At the G0W0@r²SCAN level, MgAl$_{2}$BiSbTe (space group P3m1) (start: r²SCAN, carriers: holes) shows a minimum directional hole effective mass (G₀W₀) of 0.10 m₀, a G₀W₀ quasiparticle hole mass in the direction of largest mass of 19.85 m₀, an assured hole DOS mass m$_{dh}$ from single-shot GW of 0.37 m₀, a hole complexity factor (G0W0) of 3.7 and an assured hole complexity factor (G0W0) of 3.7.
At the G0W0@r²SCAN level, ilmenite-type TiSnO$_{3}$ (space group R-3) (start: r²SCAN, carriers: holes) shows a minimum directional hole effective mass (G₀W₀) of 0.52 m₀, a G₀W₀ quasiparticle hole mass in the direction of largest mass of 0.52 m₀, an assured hole DOS mass m$_{dh}$ from single-shot GW of 0.51 m₀, a hole complexity factor (G0W0) of 1.0 and an assured hole complexity factor (G0W0) of 1.0.
According to G0W0@r²SCAN, the magnesium zinc arsenide MgZnAs$_{2}$ (space group Pca2$_{1}$) (start: r²SCAN, carriers: holes) has a minimum directional hole effective mass (G₀W₀) of 0.18 m₀, a G₀W₀ quasiparticle hole mass in the direction of largest mass of 0.62 m₀, an assured hole DOS mass m$_{dh}$ from single-shot GW of 0.38 m₀, a hole complexity factor (G0W0) of 1.2 and an assured hole complexity factor (G0W0) of 1.2.
At the G0W0@r²SCAN level, ZrNbWO$_{6}$(AsO$_{4}$) (space group P4$_{2}$) (start: r²SCAN, carriers: holes) shows a minimum directional hole effective mass (G₀W₀) of 0.22 m₀, an assured hole DOS mass m$_{dh}$ from single-shot GW of 3.76 m₀, a hole complexity factor (G0W0) of 26.8 and an assured hole complexity factor (G0W0) of 14.7.
According to G0W0@r²SCAN, zinc tin phosphide (ZnSnP$_{2}$) (space group Pmc2$_{1}$) (start: r²SCAN, carriers: holes) has a minimum directional hole effective mass (G₀W₀) of 0.48 m₀, a G₀W₀ quasiparticle hole mass in the direction of largest mass of 0.96 m₀, an assured hole DOS mass m$_{dh}$ from single-shot GW of 0.62 m₀, a hole complexity factor (G0W0) of 0.9 and an assured hole complexity factor (G0W0) of 0.9.
At the G0W0@r²SCAN level, Ga$_{7}$AlSb$_{4}$As$_{4}$ (space group P-42m) (start: r²SCAN, carriers: holes) shows a minimum directional hole effective mass (G₀W₀) of 0.20 m₀, a G₀W₀ quasiparticle hole mass in the direction of largest mass of 0.43 m₀, an assured hole DOS mass m$_{dh}$ from single-shot GW of 0.22 m₀, a hole complexity factor (G0W0) of 0.9 and an assured hole complexity factor (G0W0) of 0.9.
At the G0W0@r²SCAN level, BeAl2S4 (space group Pnma) (start: r²SCAN, carriers: holes) shows a minimum directional hole effective mass (G₀W₀) of 1.23 m₀, a G₀W₀ quasiparticle hole mass in the direction of largest mass of 2.34 m₀, an assured hole DOS mass m$_{dh}$ from single-shot GW of 4.08 m₀, a hole complexity factor (G0W0) of 3.8 and an assured hole complexity factor (G0W0) of 3.8.
According to G0W0@r²SCAN, ScSiSe$_{3}$ (space group P-31m) (start: r²SCAN, carriers: holes) has a minimum directional hole effective mass (G₀W₀) of 0.90 m₀, a G₀W₀ quasiparticle hole mass in the direction of largest mass of 2.42 m₀, an assured hole DOS mass m$_{dh}$ from single-shot GW of 2.49 m₀, a hole complexity factor (G0W0) of 4.6 and an assured hole complexity factor (G0W0) of 3.2.
According to G0W0@HSE06, the protactinium cobalt germanide PaCoGe (space group F-43m) (start: HSE06, carriers: holes) has a minimum directional hole effective mass (G₀W₀) of 0.59 m₀, a G₀W₀ quasiparticle hole mass in the direction of largest mass of 0.59 m₀, an assured hole DOS mass m$_{dh}$ from single-shot GW of 1.82 m₀, a hole complexity factor (G0W0) of 5.4 and an assured hole complexity factor (G0W0) of 5.4.
According to G0W0@r²SCAN, Ba$_{4}$In$_{8}$AsP$_{7}$ (space group P3m1) (start: r²SCAN, carriers: holes) has a minimum directional hole effective mass (G₀W₀) of 0.08 m₀, a G₀W₀ quasiparticle hole mass in the direction of largest mass of 0.48 m₀, an assured hole DOS mass m$_{dh}$ from single-shot GW of 0.25 m₀, a hole complexity factor (G0W0) of 1.6 and an assured hole complexity factor (G0W0) of 1.6.
According to G0W0@r²SCAN, CdInSbTe (space group R3m) (start: r²SCAN, carriers: holes) has a minimum directional hole effective mass (G₀W₀) of 0.17 m₀, a G₀W₀ quasiparticle hole mass in the direction of largest mass of 0.87 m₀, an assured hole DOS mass m$_{dh}$ from single-shot GW of 0.27 m₀, a hole complexity factor (G0W0) of 1.2 and an assured hole complexity factor (G0W0) of 1.2.
At the G0W0@r²SCAN level, lead metaniobate (PbNb$_{2}$O$_{6}$) (space group P-31c) (start: r²SCAN, carriers: holes) shows a minimum directional hole effective mass (G₀W₀) of 0.79 m₀, a G₀W₀ quasiparticle hole mass in the direction of largest mass of 0.90 m₀, an assured hole DOS mass m$_{dh}$ from single-shot GW of 0.85 m₀, a hole complexity factor (G0W0) of 1.0 and an assured hole complexity factor (G0W0) of 1.0.
At the G0W0@r²SCAN level, Ga$_{2}$SbAs (space group Pna2$_{1}$) (start: r²SCAN, carriers: holes) shows a minimum directional hole effective mass (G₀W₀) of 0.19 m₀, a G₀W₀ quasiparticle hole mass in the direction of largest mass of 0.79 m₀, an assured hole DOS mass m$_{dh}$ from single-shot GW of 0.28 m₀, a hole complexity factor (G0W0) of 1.0 and an assured hole complexity factor (G0W0) of 1.0.
At the G0W0@r²SCAN level, anatase hafnium oxide shows a minimum directional hole effective mass (G₀W₀) of 1.61 m₀ and a G₀W₀ quasiparticle hole mass in the direction of largest mass of 2.12 m₀.
At the G0W0@r²SCAN level, chalcopyrite CdSiSb$_{2}$ (start: r²SCAN, carriers: holes) shows a minimum directional hole effective mass (G₀W₀) of 0.14 m₀, a G₀W₀ quasiparticle hole mass in the direction of largest mass of 0.34 m₀, an assured hole DOS mass m$_{dh}$ from single-shot GW of 0.22 m₀, a hole complexity factor (G0W0) of 1.0 and an assured hole complexity factor (G0W0) of 1.0.
According to G0W0@r²SCAN, Ca$_{2}$SnTeO$_{7}$ (space group Imma) (start: r²SCAN, carriers: holes) has a minimum directional hole effective mass (G₀W₀) of 1.23 m₀, a G₀W₀ quasiparticle hole mass in the direction of largest mass of 6.03 m₀, an assured hole DOS mass m$_{dh}$ from single-shot GW of 2.72 m₀, a hole complexity factor (G0W0) of 2.4 and an assured hole complexity factor (G0W0) of 2.2.
According to G0W0@r²SCAN, Cd$_{2}$GeSiAs$_{2}$P$_{2}$ (space group P1) (start: r²SCAN, carriers: holes) has a minimum directional hole effective mass (G₀W₀) of 0.17 m₀, a G₀W₀ quasiparticle hole mass in the direction of largest mass of 0.70 m₀, an assured hole DOS mass m$_{dh}$ from single-shot GW of 0.35 m₀, a hole complexity factor (G0W0) of 1.1 and an assured hole complexity factor (G0W0) of 1.1.
At the G0W0@r²SCAN level, BiMgZnSc3S8 (space group R3m) (start: r²SCAN, carriers: holes) shows a minimum directional hole effective mass (G₀W₀) of 0.43 m₀, a G₀W₀ quasiparticle hole mass in the direction of largest mass of 2.04 m₀, an assured hole DOS mass m$_{dh}$ from single-shot GW of 4.49 m₀, a hole complexity factor (G0W0) of 11.1 and an assured hole complexity factor (G0W0) of 11.1.
At the G0W0@r²SCAN level, the strontium lead oxide Sr$_{3}$PbO$_{4}$ (space group I-43m) (start: r²SCAN, carriers: holes) shows a minimum directional hole effective mass (G₀W₀) of 0.28 m₀, a G₀W₀ quasiparticle hole mass in the direction of largest mass of 0.28 m₀, an assured hole DOS mass m$_{dh}$ from single-shot GW of 0.27 m₀, a hole complexity factor (G0W0) of 1.0 and an assured hole complexity factor (G0W0) of 1.0.
At the G0W0@r²SCAN level, HfGe$_{3}$O$_{8}$ (space group C2/m) (start: r²SCAN, carriers: holes) shows a minimum directional hole effective mass (G₀W₀) of 1.48 m₀, a G₀W₀ quasiparticle hole mass in the direction of largest mass of 2.19 m₀, an assured hole DOS mass m$_{dh}$ from single-shot GW of 1.77 m₀, a hole complexity factor (G0W0) of 1.0 and an assured hole complexity factor (G0W0) of 1.0.
According to G0W0@r²SCAN, SrPb$_{2}$SeS$_{2}$ (space group Immm) (start: r²SCAN, carriers: holes) has a minimum directional hole effective mass (G₀W₀) of 0.26 m₀, a G₀W₀ quasiparticle hole mass in the direction of largest mass of 0.43 m₀, an assured hole DOS mass m$_{dh}$ from single-shot GW of 0.43 m₀, a hole complexity factor (G0W0) of 3.2 and an assured hole complexity factor (G0W0) of 1.7.